DFT results

formula; symmetry; case; theory; result
In2 P2 S5 Se3; P2; (001) face; r²SCAN+rVV10; "χ (semilocal DFT) 4.37 eV; ionization energy (IE) calculated with a semilocal XC functional 6.49 eV"
Cd2Zn2Te3Se; C2; -; r²SCAN+rVV10; "ρ 5.73 g cm⁻³; energy relative to competing phases 23 meV/atom; cohesive energy 2.61 eV/atom"
LuFeCo; Imma; -; r²SCAN, from the Fermi surface; mean free-carrier plasma frequency ω_pl 3.74 eV
Ni2ZnGe; Fm-3m; -; HSE06; heat of formation -0.28 eV/atom